Simulation summary

Calculations on GePrSc (I4/mmm) with r²SCAN yield an E$_p$,mid/E$_p$,max of the three principal plasma energies of 1, a solar absorptance α$_s$ (flat surface) of 54 %, a T$_{vis}$ (daylight, 10 nm thick film) of 29 %, a plasmonic figure of merit −ε′/ε″ at 633 nm of 0.00, a reflectance at 633 nm of 50 % and a difference in reflectivity between polarization directions at a wavelength of 633 nm of 9 points.
With r²SCAN, we obtain for Mn3Al2B2 (Cmmm) an E$_p$,mid/E$_p$,max of the three principal plasma energies of 0.86, a solar absorptance α$_s$ (flat surface) of 46 %, a T$_{vis}$ (daylight, 200 nm thick film) of 0.00 %, a plasmonic figure of merit −ε′/ε″ at 555 nm of 0.00, a reflectance at 555 nm of 46 % and a difference in reflectivity between polarization directions at a wavelength of 555 nm of 12 points.
With r²SCAN, we obtain for Co$_4$Mn$_3$Si (R-3m) an E$_p$,mid/E$_p$,max of the three principal plasma energies of 1, a solar absorptance α$_s$ (flat surface) of 48 %, a T$_{vis}$ (daylight, 10 nm thick film) of 22 %, a plasmonic figure of merit −ε′/ε″ at 633 nm of 0.00, a reflectance at 633 nm of 40 % and a difference in reflectivity between polarization directions at a wavelength of 633 nm of 0 points.
With r²SCAN, we obtain for Nb6RhPd (Pm-3) an E$_p$,mid/E$_p$,max of the three principal plasma energies of 1, a solar absorptance α$_s$ (flat surface) of 31 %, a T$_{vis}$ (daylight, 10 nm thick film) of 11 %, a plasmonic figure of merit −ε′/ε″ at 633 nm of 0.19, a reflectance at 633 nm of 66 % and a difference in reflectivity between polarization directions at a wavelength of 633 nm of 0 points.
With r2SCAN+rVV10, we obtain for La$_4$SnTe$_3$ (I4/mmm) an E$_p$,mid/E$_p$,max of the three principal plasma energies of 1, a solar absorptance α$_s$ (flat surface) of 62 %, a plasmonic figure of merit −ε′/ε″ at 800 nm of 0.00, a reflectance at 800 nm of 33 % and a difference in reflectivity between polarization directions at a wavelength of 800 nm of 3 points.
With r²SCAN, we obtain for L12 TiZn$_3$ (Pm-3m) an E$_p$,mid/E$_p$,max of the three principal plasma energies of 1, a solar absorptance α$_s$ (flat surface) of 44 %, a T$_{vis}$ (daylight, 10 nm thick film) of 40 %, a plasmonic figure of merit −ε′/ε″ at 633 nm of 0.36, a reflectance at 633 nm of 54 % and a difference in reflectivity between polarization directions at a wavelength of 633 nm of 0 points.
With r²SCAN, we obtain for Li$_3$O$_8$Ti$_4$ (R-3m) (remark: only rough, in a semimetal) an E$_p$,mid/E$_p$,max of the three principal plasma energies of 0.79.
Calculations on Co$_4$GaGe$_3$ (R3) with r²SCAN yield an E$_p$,mid/E$_p$,max of the three principal plasma energies of 0.96, a solar absorptance α$_s$ (flat surface) of 49 %, a T$_{vis}$ (daylight, 10 nm thick film) of 21 %, a plasmonic figure of merit −ε′/ε″ at 633 nm of 0.00, a reflectance at 633 nm of 56 % and a difference in reflectivity between polarization directions at a wavelength of 633 nm of 0 points.
Calculations on Tm6Ni2Si (Immm) with r²SCAN yield an E$_p$,mid/E$_p$,max of the three principal plasma energies of 0.96, a solar absorptance α$_s$ (flat surface) of 43 %, a T$_{vis}$ (daylight, 10 nm thick film) of 27 %, a plasmonic figure of merit −ε′/ε″ at 633 nm of 0.08, a reflectance at 633 nm of 54 % and a difference in reflectivity between polarization directions at a wavelength of 633 nm of 12 points.
With r²SCAN, we obtain for BiCo$_2$O$_6$ (P-31m) an E$_p$,mid/E$_p$,max of the three principal plasma energies of 0.61, a solar absorptance α$_s$ (flat surface) of 62 %, a T$_{vis}$ (daylight, 10 nm thick film) of 59 %, a plasmonic figure of merit −ε′/ε″ at 633 nm of 0.00, a reflectance at 633 nm of 21 % and a difference in reflectivity between polarization directions at a wavelength of 633 nm of 5 points.
Calculations on BaGaPd (Pnma) with r²SCAN yield an E$_p$,mid/E$_p$,max of the three principal plasma energies of 0.72, a solar absorptance α$_s$ (flat surface) of 40 %, a T$_{vis}$ (daylight, 10 nm thick film) of 33 %, a plasmonic figure of merit −ε′/ε″ at 633 nm of 0.37, a reflectance at 633 nm of 57 % and a difference in reflectivity between polarization directions at a wavelength of 633 nm of 18 points.
With r²SCAN, we obtain for 1T-Se$_2$Ti (P-3m1) an E$_p$,mid/E$_p$,max of the three principal plasma energies of 1, a solar absorptance α$_s$ (flat surface) of 57 %, a T$_{vis}$ (daylight, 10 nm thick film) of 55 %, a plasmonic figure of merit −ε′/ε″ at 633 nm of 0.20, a reflectance at 633 nm of 49 % and a difference in reflectivity between polarization directions at a wavelength of 633 nm of 30 points.
With r²SCAN, we obtain for CTiZr (Imma) an E$_p$,mid/E$_p$,max of the three principal plasma energies of 0.88, a solar absorptance α$_s$ (flat surface) of 47 %, a T$_{vis}$ (daylight, 10 nm thick film) of 38 %, a plasmonic figure of merit −ε′/ε″ at 633 nm of 0.14, a reflectance at 633 nm of 51 % and a difference in reflectivity between polarization directions at a wavelength of 633 nm of 5 points.
With r²SCAN, we obtain for Nb$_5$Si$_4$ (P4$_1$2$_1$2) an E$_p$,mid/E$_p$,max of the three principal plasma energies of 1, a solar absorptance α$_s$ (flat surface) of 39 %, a T$_{vis}$ (daylight, 10 nm thick film) of 29.2 %, a plasmonic figure of merit −ε′/ε″ at 555 nm of 0.00, a reflectance at 555 nm of 48 % and a difference in reflectivity between polarization directions at a wavelength of 555 nm of 1 points.
Calculations on NaCl-type AsPa with r²SCAN yield an E$_p$,mid/E$_p$,max of the three principal plasma energies of 1, a solar absorptance α$_s$ (flat surface) of 53 %, a T$_{vis}$ (daylight, 200 nm thick film) of 1 %, a plasmonic figure of merit −ε′/ε″ at 555 nm of 0.00, a reflectance at 555 nm of 26 % and a difference in reflectivity between polarization directions at a wavelength of 555 nm of 0 points.
Calculations on FeGa$_{12}$Tb$_4$ (Im-3m) with r²SCAN yield an E$_p$,mid/E$_p$,max of the three principal plasma energies of 1, a solar absorptance α$_s$ (flat surface) of 34 %, a T$_{vis}$ (daylight, 10 nm thick film) of 16 %, a plasmonic figure of merit −ε′/ε″ at 300 nm of 0.561, a reflectance at 300 nm of 57 % and a difference in reflectivity between polarization directions at a wavelength of 300 nm of 0 points.